Calculated properties

| formula | symmetry | system | theory | result |
|---|---|---|---|---|
| Ni6In2SnSb | P2 | Al substituting for In (site 2 of 2), 1 in 6 | HSE06 hybrid DFT | D(E) averaged from about 0.4 eV below to about 0.4 eV above EF 0.385 states/eV per atom |
| FeCo4Ir7 | P2/m | - | DFT (PBEsol) | average volume per atom 12.6 Å^3/atom |